Computed values

Formula	Space group	measured	Functional	Result
tetragonal CaPb4Te5	I4/mmm	-	r²SCAN shifted to the HSE06 gap with spin–orbit coupling	refractive index at 589 nm (across c) 4.51; refractive index at 589 nm (along c) 5.06
monoclinic hexavanadium tridecaoxide	Cm	V6O13 (phase not stated): band gap 0.12 eV (100 K, insulating phase, approximate, angle-integrated photoemission gap, soft X-ray photoemission)	HSE06	calculated band gap 0.00 eV
monoclinic Na2Ca2NpO6	C2/m	-	r²SCAN+U	magnetisation 0.071 T
α-formamidinium tin iodide	Amm2	-	r²SCAN	hole mass (along c) 0.10 m_e; hole mass (along b) 0.12 m_e; hole mass (along a) 0.13 m_e
Mg2Ag5In5	Pmmm	-	r²SCAN	states at the Fermi level per eV per atom of its element (Ag 4d) 0.048; states at the Fermi level per eV per atom of its element (In 5s) 0.11; states at the Fermi level per eV per atom of its element (In 5p) 0.39
monoclinic C14H12Br2HgN2O4	C2/c	-	r²SCAN+rVV10	calculated band gap 3.43 eV
orthorhombic SrGa3Sn	Imm2	-	r²SCAN	absorption of a small sphere in water (400 to 700 nm) 11 μm²/μm³; absorption of a small sphere in water (700 to 1350 nm) 3.8 μm²/μm³
monoclinic Ba4PbTeBr2	P2/m	-	r²SCAN+rVV10	sunlight absorbed by an opaque piece 76 %; daylight through a 10 nm film 64 %; width of hyperbolic range 0.00 eV; mean interband ε2 from 800 to 2500 nm 5.5